First-principles data

## Ge–Ge scission by HF in aqueous media (germanium modeled as the GeH2F–GeH3 cluster), associative attack at 1 molar etchant, with 3 more water molecules included explicitly
LC-ωPBE-D3(BJ)/SMD//B3LYP-D4 results
remark: this method missed its lab check
ΔG(separated reactants → reactant complex) at 25 °C: 26.6 kJ/mol
ΔG_IM relative to the sum of the isolated reactants (adduct intermediate, T = 25 °C): 45.4 kJ/mol
ΔG‡ measured from the separated reactants at 25 °C (TS2: Ge–Ge scission and H transfer): 148.8 kJ/mol
G_rel of the product complex (25 °C, reference: infinitely separated reactants): 17.3 kJ/mol

## CuAu-ordered AlAs2Ga (space group #115), Sb substitutional on Ga, ordered alloy
DD-RSH-CAM results
transition level ε(+2/+1) measured from the VBM: 0.91 eV
transition level ε(+2/+1) measured down from the CBM: 1.12 eV
transition level ε(+1/0) measured from the VBM: 1.26 eV
transition level ε(+1/0) measured down from the CBM: 0.78 eV

## Rh (space group Fm-3m), In on Rh's site at the 1/2⟨110⟩ 60° dislocation, Burgers vector 1/2⟨110⟩, line along ⟨110⟩, glide plane (111), one defect per 8.0 Å of line
RPBE on PBEsol geometries results
remark: the same calculation in r2SCAN missed its lab check in other metals
E_b to the dislocation, positive if attractive: 0.64 eV

## a-InGaZnO4 (low density, 5.24 g/cc), O atom (bonded to 1 In, 1 Ga and 1 Zn; 2.68 Å from the defect) at an O vacancy (charge +2; the missing O was bonded to 1 In and 2 Ga; nearest metals Ga at 1.9 Å, Ga at 2.2 Å, In at 2.7 Å, Ga at 3.2 Å and Zn at 3.5 Å)
LAK on r2SCAN geometries results
remark: such values missed their lab check; a learned potential made the glass
¹⁷O quadrupolar coupling constant C_Q: 4.96 MHz